Computed values

Q: What does r²SCAN give for a Cu atom occupying a Hf lattice site in monoclinic hafnium oxide (most stable configuration of each charge state) (remark: the spin is unsure; not checked against measurements)?
A: The transition level above valence band (-1/-2) is 1.31 eV, the pressure coefficient of the transition level's height above the valence band (-1/-2) is 27 meV/GPa and the pressure coefficient of the transition level's depth below the conduction band (-1/-2) is -22 meV/GPa.

Q: What does optB88-vdW//rev-vdW-DF2 give for CH3CH* dissociation to CH2CH* and H* on the Mo/N termination of β-Mo2N(001) (remark: not checked against measurements)?
A: The reaction energy (each species adsorbed separately) is -0.20 eV.

Task: estimate the LAK ΔSCF on r²SCAN geometries result for a Zn atom (neighbours O at 1.97, 1.98, 2.09 and 2.12 Å; nearest metal Zn at 3.03 Å) in InGaZnO4 in a low-density amorphous state at 5.24 g/cm³ (pristine, quenched model 6) (remark: not checked against measurements; a learned potential made the glass).
Answer: core-level Zn 2p binding-energy shift (relative to its element's mean in the defect-free film) 0.23 eV

Q: What does PBE0-D3(BJ)//ωB97X-D3(BJ) give for the gas-phase dissociative ionization e⁻ + BMe2Br → BMeBr + CH3⁺ + 2 e⁻ (remark: not checked against measurements)?
A: The thermochemical threshold energy at 0 K is 14.35 eV.

Task: estimate the r²SCAN+rVV10 result for Si-doped monoclinic (P21/c) ZrO2 with 12.5% of the cation sites substituted, the dopants filling adjacent cation planes in turn, normal to the polar phase's c axis (Zr28Si4O64 supercell, zero stress) (remark: not checked against measurements; the monoclinic phase is strongly distorted).
Answer: Hill bulk modulus 181 GPa and Hill shear modulus 80 GPa

Q: What does RPBE//r²SCAN+rVV10 give for the reaction Ga(CH3)2* → GaCH3* + CH3(g) (desorption of a radical) at a surface As atom on otherwise clean AlAs(110) (1.36 nm² cell) (remark: not checked against measurements; includes a rearrangement of the surface)?
A: The desorption energy is 2.06 eV.

Task: estimate the PW6B95-D3(BJ)//ωB97X-D3(BJ) result for the gas-phase abstraction TaF5 + SiH3 → TaF4 + SiH3F (remark: the same calculation in ωB97M-V missed its lab check on activation energies; strong spin-orbit coupling is left out).
Answer: activation enthalpy at 298 K (from separated reactants, doublet path) -1.5 kJ/mol

Q: What does PBEsol on r²SCAN geometries give for the coherent twin interface on the (111) plane in AlSb (aluminum antimonide) (F-43m, #216) (rotational twin, free-hole concentration 10×10²⁰ cm⁻³) (remark: not checked against measurements)?
A: The fault energy is 8.3 mJ/m².

Task: estimate the r²SCAN molecular dynamics result for one impact of a neutral 8 eV He atom on clean W(100) (incident along the normal, on a line that passes 1.45 Å from W at the top and 1.35 Å from W 1.5 Å below the top, slab at 0 K) (remark: not checked against measurements; one trajectory, not a mean).
Answer: kinetic energy of the reflected He 4.26 eV, share of its energy that the reflected He keeps 53.2 %, exit angle of the reflected He (from the normal) 18 degrees and scattering angle of the reflected He (from its incident direction) 162 degrees

Q: What does HSE06 on r²SCAN geometries give for a Ga atom (neighbours O at 1.91, 1.93, 1.93, 1.96 and 1.97 Å; nearest metal Zn at 2.77 Å; 3.17 Å from the defect) at interstitial H (charge +1; as a hydroxyl; nearest metals Zn at 2.5 Å, Zn at 2.5 Å, Zn at 2.7 Å, Zn at 2.9 Å and Zn at 3.2 Å) in amorphous gallium zinc oxide with an atomic Ga:Zn ratio of 1:2 (remark: such values missed their lab check; a learned potential made the glass; includes a lasting rearrangement of the glass)?
A: The quadrupole coupling C_Q of ⁷¹Ga is 18.8 MHz and the field-gradient asymmetry η is 0.79.

Task: estimate the DD-r²SCAN result for a Bi atom occupying a Si lattice site in alpha-quartz silica (P3_221, #154) (total magnetic moment 0 μB for q = +1 and 1 μB for q = 0).
Answer: transition level above valence band (+1/0) 3.78 eV and transition level below conduction band (+1/0) 6.80 eV

Task: estimate the r²SCAN ΔSCF on r²SCAN+rVV10 geometries result for a Cl atom (bonded to Nb) of intact adsorbed NbCl5 on bare RuAl(110) surface (coverage = 1.00/nm2) (remark: its lab check passed, but had no case like this; at best metastable, as a reacted form is lower; a charge-transfer final state, so the main line may lie higher).
Answer: core-level Cl 2p3/2 binding energy (from the Fermi level, calibrated to one measured line) 197.24 eV

Task: estimate the LAK on r²SCAN geometries result for an O atom (bonded to 3 Ga; 3.85 Å from the defect) (the lower in coupling of 2 such) at interstitial H (charge +1; as a hydroxyl; nearest metals Ga at 2.4 Å, Ga at 2.6 Å, In at 2.7 Å, Ga at 2.9 Å and Ga at 3.6 Å) in amorphous In-Ga oxide (In:Ga = 1:5) (remark: such values missed their lab check; a learned potential made the glass).
Answer: quadrupole coupling C_Q of ¹⁷O 4.36 MHz

Q: What does r²SCAN+rVV10 give for free-standing Al2O3(100) (θ parent phase, C2/m, thickness of 6 cation layers) (orientation referred to a 11.8 Å × 2.9 Å × 5.6 Å cell, 2×1 periodic cell, after adsorption of 2 HF per 33 Å² on each face) (remark: not checked against measurements)?
A: The surface energy (mean of both faces, relative to the crystal and free HF at 0 K) is -0.3 J/m², the energy relative to the bulk α (corundum, R-3c) phase and free HF at 0 K is 29.5 meV per cation, the energy of the crystal that it was cut from relative to the bulk α (corundum, R-3c) phase is 76.9 meV per cation and the energy change from the bare film (per HF taken up, negative if favorable) is -1.299 eV.

Q: What does transition-state theory on rev-vdW-DF2//r²SCAN+rVV10 give for the reaction [C5H7O2]* + Hf(NMe2)4 → NMe2* + [C5H7O2]Hf(NMe2)3* (Hf(NMe2)4 = tetrakis(dimethylamido)hafnium) at a full inhibitor layer of acetylacetone (enol) (bound by Hacac → C5H7O2* + ½ H2; 3.3 per nm²), less one molecule per cell, on clean Mo(110) (1.54 nm² supercell, gas pressure 10 Pa) (remark: not checked against measurements; the reference layer relaxed to a lower form; with estimated vibrations)?
A: The log10 of the rate constant of the reaction from the adsorbed state in s⁻¹ (250 °C) is -1.0.

Task: estimate the ωB97M-V/C-PCM//B3LYP-D4 result for the aqueous cleavage of the Si-H bond of SiH-H on an edge of a ten-atom cage cut from silicon and capped with H, as on a (100) face (a cluster model of silicon) by HF2⁻ (3 added explicit waters, c(etchant) = 1 mol/L, along the associative path) (remark: this method missed its lab check).
Answer: Gibbs energy of the reactant complex relative to the separated reactants (25 °C) 37.1 kJ/mol, Gibbs energy of the intermediate relative to the separated reactants (adduct, 25 °C) 57.0 kJ/mol, Gibbs energy of the second transition state relative to the separated reactants (Si-H breaks and H transfer, 25 °C) 97.0 kJ/mol and Gibbs energy of the product complex relative to the separated reactants (25 °C) -44.5 kJ/mol

Task: estimate the r²SCAN result for LiNbO3 (space group R3c), 180° domain boundary on (10-10) (X domain wall under a biaxial strain of -3% normal to the polar axis) (remark: not checked against measurements).
Answer: wall energy 216 mJ/m², barrier for the whole wall to move one step 36.7 mJ/m² and change in polarization across the wall 179.9 μC/cm²

Q: What does r²SCAN give for diffusion of the Zn_{Ru}-V_{Ru} complex in hexagonal close-packed ruthenium (path: the lowest for long-range travel) (remark: a rival form or path lies close; the same calculation in PBEsol missed its lab check)?
A: The lowest principal value of the saddle's elastic dipole less the ground state's orientation average (positive if it expands the crystal) is -1.1 eV, the middle principal value of the saddle's elastic dipole less the ground state's orientation average (positive if it expands the crystal) is 0.5 eV and the highest principal value of the saddle's elastic dipole less the ground state's orientation average (positive if it expands the crystal) is 12.4 eV.

Q: What does ωB97M-V//ωB97X-D3(BJ) give for the gas-phase dissociative electron attachment e⁻ + SiCl3(dmp) → SiCl2(dmp)⁻ (as loosely held pieces) + Cl (dmp: 3-dimethylaminopropyl) (remark: not checked against measurements)?
A: The thermochemical threshold energy at 0 K is 2.58 eV.

Task: estimate the r²SCAN + T-matrix and Boltzmann transport result for O at an interstitial site in zincblende boron phosphide (F-43m, #216) (uncharged defects, concentration 1×10^20 cm^-3) (remark: this method missed its lab check; rough, as an atom is too loosely held to be harmonic).
Answer: lattice thermal conductivity at 300 K (with only the defect's force-constant change, as if it had no mass) 249 W/(m K)

Task: estimate the r²SCAN result for a B atom occupying a Ge lattice site in zincblende Si0.5Ge0.5 (alloy with ordered site occupancies, energetically preferred defect structure taken separately for each charge) (remark: not checked against measurements).
Answer: relaxation volume (charge -1, Fermi level at the valence band top) -21.9 Å³, relaxation volume (charge -1, Fermi level at the conduction band bottom) -19.1 Å³, slope of the formation energy with tensile biaxial strain in the (001) plane (charge -1, Fermi level at the valence band top) 150 meV/% and slope of the formation energy with tensile strain under uniaxial stress along [110] (charge -1, Fermi level at the valence band top) 72 meV/%

Task: estimate the r²SCAN + T-matrix and Boltzmann transport result for Ni at an interstitial site in diamond cubic silicon (Fd-3m, #227) (uncharged defects, concentration 1×10^20 cm^-3) (remark: this method missed its lab check; rough, as an atom is too loosely held to be harmonic).
Answer: reduction of the lattice thermal conductivity at 300 K 53 % and added thermal resistivity at 300 K 6.8 m K/kW

Task: estimate the B2GP-PLYP-D3(BJ)//ωB97X-D3(BJ) result for the gas-phase dissociative ionization e⁻ + Mo(CO)4(PMe3) → Mo(CO)3(PMe3) + CO⁺ + 2 e⁻ (remark: not checked against measurements).
Answer: thermochemical threshold energy at 0 K 15.77 eV

Q: What does r²SCAN give for Zr in fcc Cu at the Σ = 11 symmetric tilt boundary, GB plane (113), rotation axis [1-10] (one solute per 0.85 nm² of boundary area) (remark: not checked against measurements)?
A: The free-surface segregation energy from a substitutional site in bulk Cu (negative if bound) (solute at its most stable site on either fracture surface) is -0.55 eV.